Calculated properties

compound & space group & system & method & remark & diffusion barrier along [100] with the lowest metastable state along the pathway as the energy zero [eV] \\
\hline
titanium monosilicide & #62 & substitutional Si on the Ti sublattice paired with a single Ti vacancy & RPBE & the same calculation in r2SCAN missed its lab check on diffusion in compounds; a lower path may exist & 3.10 \\